Task: estimate the ωB97M-V//ωB97X-D3(BJ) result for gaseous CuF(hfac) (name: fluoro(hexafluoroacetylacetonato)copper).
Answer: change in the anion's energy on relaxing from the neutral's geometry -0.53 eV

Q: What does ωB97M-V//ωB97X-D3(BJ) give for gaseous AlMe2(AsH3) (name: (arsine)dimethylaluminium)?
A: The change in the anion's energy on relaxing from the neutral's geometry (the anion is in loosely held pieces) is -0.35 eV.